## Ruddlesden–Popper V2Sr3O7
r2SCAN results
heat of formation: -3.04 eV atom⁻¹

## anti-K2NiF4-type Ba4As2O
r2SCAN results
heat of formation: -1.77 eV atom⁻¹

## AlTc2Ti3 [Fd-3m]
r2SCAN results
heat of formation: -0.32 eV atom⁻¹

## ordered K1.5Na0.5RuO4 [P-3m1]
r2SCAN results
heat of formation: -1.48 eV atom⁻¹

## CdLaCsTe3 [Cmcm]
r2SCAN results
heat of formation: -1.39 eV atom⁻¹

## Mn2FeB2 [P4/mbm]
r2SCAN results
heat of formation: -0.34 eV atom⁻¹

## ordered AgAlTe1.5Se0.5 [C2]
r2SCAN results
heat of formation: -0.50 eV atom⁻¹

## Rh4YGe6 [I-42m]
r2SCAN results
heat of formation: -0.60 eV atom⁻¹

## MgCN2 [I-42d]
r2SCAN results
heat of formation: -0.66 eV atom⁻¹
expt.: MgCN2 (R-3m): formation enthalpy = -61 kcal/mol (298 K)

## CsSe4 [P2_1/c]
r2SCAN+rVV10 results
heat of formation: -0.53 eV atom⁻¹

## hexagonal GaErO3
HSE06 results
heat of formation: -2.89 eV atom⁻¹

## ordered Mg0.5Hg0.5Se [I-42d]
r2SCAN+rVV10 results
heat of formation: -0.83 eV atom⁻¹

## Mn5CuTe8 [F-43m]
r2SCAN+rVV10 results
heat of formation: -0.41 eV atom⁻¹

## double perovskite InBa2SbO6
r2SCANh results
heat of formation: -2.42 eV atom⁻¹

## BiPd6Mn [P4/mmm]
r2SCAN results
heat of formation: -0.31 eV atom⁻¹

## NbTi5C3 [C2/m]
r2SCAN results
heat of formation: -0.71 eV atom⁻¹